Computed values

Calculations on arsenic substituting for sulfur (4-fold site) in BiBrCaS2 [C2/m] (1 out of 12) with SevenNet-0 (machine-learned potential) yield an energy of substitution of 1.8 eV.
Calculations on boron substituting for zinc in AlPSZn [R3m] (1 out of 16) with MS0 (remark: doubtful: it includes the strain energy of another functional's geometry) yield an energy of substitution of 3.6 eV.
Calculations on phosphorus substituting for sulfur (site 5 of 5) in Mg2Pb5S5Se2 [Cm] (1 out of 15) with PET-OMat-S (machine-learned potential) yield an energy of substitution of 1.7 eV.
With HSE, we obtain for iron substituting for iridium (next to 6 Al, 4 Ir, 2 Ru and 2 Ti) in Al4Ir3Ru3Ti2 [Imm2] (1 out of 6) an energy of substitution of 2.7 eV.
With GGA-PBEsol, we obtain for zinc substituting for gallium (site 1 of 3) in Ba2Ga4Pd3Sn [C222] (1 out of 12) an energy of substitution of 0.4 eV.
Calculations on boron substituting for carbon in CGeSiSn [I212121] (1 out of 8) with WC (remark: doubtful: it includes the strain energy of another functional's geometry) yield an energy of substitution of -0.3 eV.
With mBEEF, we obtain for Cd substituting for Ca (next to 3 Ca, 1 Mg and 12 Pd) in Ca3MgPd8 [R3m] (1 in 12) (remark: doubtful: it includes the strain energy of another functional's geometry) an energy of substitution of 1.4 eV.
Calculations on Te substituting for Sb (site 1 of 3) in Al8P2As3Sb3 [Cm] (1 in 12) with r²SCAN (remark: doubtful) yield an energy of substitution of 0.3 eV.
With PET-MAD-S 1.6 (machine-learned potential), we obtain for Cd substituting for Ga in GaAl4As2Sb3 [I-4m2] (1 in 5) an energy of substitution of 0.5 eV.
Calculations on silver substituting for gold (site 3 of 3) in AlAu4Ga3Sr2 [C222] (1 out of 12) with HSE yield an energy of substitution of 1.0 eV.
With r2SCAN+D3(BJ), we obtain for selenium substituting for bismuth (8-fold site) in Ba2Bi2Zn [Cmc21] (1 out of 12) (remark: doubtful) an energy of substitution of -1.7 eV.
With r²SCAN, we obtain for nitrogen substituting for oxygen (site 3 of 3) in Ge2Lu2O7 [C2/m] (1 out of 21) an energy of substitution of 5.0 eV.